Computed values

* Co2NiPd [P21/m]: PET-OMat-S (machine-learned potential) shear modulus (Hill average) 80.36 GPa, Young's modulus (Hill average) 207.8 GPa, Poisson's ratio (Hill average) 0.293, longitudinal speed of sound in a polycrystal 5.317 km/s, transverse speed of sound in a polycrystal 2.877 km/s, elastic Debye temperature 416.4 K
* NaCaCoH6 [F-43m]: PBEsol shear modulus (Hill average) 33.22 GPa, Young's modulus (Hill average) 80.68 GPa, elastic constant C11 91.37 GPa, elastic constant C12 24.97 GPa, elastic constant C44 33.23 GPa
* In6NP4As [No. 156]: GFN1-xTB (tight binding) shear modulus (Hill average) 17.94 GPa, Young's modulus (Hill average) 49.15 GPa, elastic constant C11 97.00 GPa, elastic constant C12 47.89 GPa, elastic constant C13 42.61 GPa, elastic constant C33 104.5 GPa
* SrMnWO6 [P312]: MACE-MPA-0 (machine-learned potential) shear modulus (Hill average) 39.28 GPa, Young's modulus (Hill average) 102.4 GPa, elastic constant C11 191.8 GPa, elastic constant C12 87.41 GPa, elastic constant C13 42.78 GPa, elastic constant C33 105.3 GPa
* TiPt2Al [No. 123]: MACE-MPA-0 (machine-learned potential) shear modulus (Hill average) 76.70 GPa, Young's modulus (Hill average) 204.2 GPa, elastic constant C11 248.6 GPa, elastic constant C12 162.0 GPa, elastic constant C13 167.8 GPa, elastic constant C33 338.9 GPa
* NbNi2Pt3Al2 [No. 156]: PET-OMat-S (machine-learned potential) shear modulus (Hill average) 47.38 GPa, Young's modulus (Hill average) 131.0 GPa, elastic constant C11 251.6 GPa, elastic constant C12 189.5 GPa, elastic constant C13 124.8 GPa, elastic constant C33 288.1 GPa
* CdZn4SeTe4 [No. 44]: SevenNet-l3i5 (machine-learned potential) shear modulus (Hill average) 18.14 GPa, Young's modulus (Hill average) 47.92 GPa, Poisson's ratio (Hill average) 0.321, longitudinal speed of sound in a polycrystal 3.567 km/s, transverse speed of sound in a polycrystal 1.831 km/s, elastic Debye temperature 197.4 K
* Na2LiPSe4 [I-4]: PET-OMat-S (machine-learned potential) shear modulus (Hill average) 7.93 GPa, Young's modulus (Hill average) 21.30 GPa, elastic constant C11 42.50 GPa, elastic constant C12 14.08 GPa, elastic constant C13 18.54 GPa, elastic constant C33 23.20 GPa